[ωB97M-V/SMD//B3LYP-D4 with no outer waters] aqueous [Zn(NO3)3(H2O)3]⁻, octahedral, singlet, ligand bound by 3 O; ligand, in any protonation state: nitrate: Zn–O(ligand) WBI = 0.10, WBI(Zn–OH₂) = 0.12